First-principles data

orthorhombic barium disilicide (No. 62), +1.5% uniaxial strain along [001], other dimensions held | DFT-PBEsol (remark: doubtful) | mean electronic relative permittivity 13.63 | long-wavelength refractive index (mean over directions) 3.692
Al$_{5}$InAs$_{3}$Sb$_{3}$ (No. 156), -1% biaxial strain in the (11-20) plane | PET-OMAD-S (machine-learned potential) | energy relative to the unstrained cell 1.877 meV/atom | mean in-plane stress, positive in tension -1.130 GPa
ZnCu$_{2}$GeS$_{3}$Te (No. 8) | DFT-HSE06 | theoretical band gap 1.2 eV
GaPt$_{2}$Sc (No. 139) | rev-vdW-DF2 | volume 16 Å³ per atom
ZrRaO$_{3}$ (No. 221) | DFT (LDA) | lowest optical phonon at the zone centre (negative if imaginary) 117.8 cm⁻¹ | mean electronic relative permittivity 5.001 | long-wavelength refractive index (mean over directions) 2.236 | birefringence (extraordinary less ordinary index) 0.000
PdRuP (No. 216) | DFT-r2SCAN | volume 14 Å³ per atom
ordered Sc$_{2}$Hf$_{0.5}$Ti$_{0.5}$In$_{3}$ (No. 139), +1.5% biaxial strain in the (001) plane | DFT-PBEsol (remark: doubtful: two programs disagree under PBEsol) | net magnetic moment 0.1 μB per atom
ordered InGaTe$_{1.5}$Se$_{1.5}$ (No. 8) | HSE06+D3(BJ) | volume 27 Å³ per atom
AuSr$_{2}$P (No. 166) | PBEsol+D3 (remark: doubtful: it relaxed to a cell whose proportions differ from the given one's by over 8%) | formation energy -0.9 eV per atom
ordered Mg$_{1.5}$Zn$_{0.5}$SiO$_{4}$ (No. 166) | SevenNet-l3i5 (machine-learned potential) | lowest optical phonon at the zone centre (negative if imaginary) 126.8 cm⁻¹
TaNb$_{2}$HfN$_{4}$ (No. 156), on the lattice of HfNb2VN4 | r²SCAN+SOC | density of states within about 0.2 eV of the Fermi level 0.184 states/eV per atom
Cd$_{5}$Ba (No. 191), on the lattice of BaAg5 | HSEsol+SOC | theoretical band gap 0.0 eV